crystal & symmetry & theory & formation energy [eV/atom] \\
\hline
Sr$_{5}$CuF$_{12}$ & C2/m, no. 12 & DFT-r2SCAN & -3.83 \\